Calculated properties

crystal, space group, theory, B0 [GPa]
VWN2, "P63/mmc, No. 194", PET-OMat-S (machine-learned potential), 362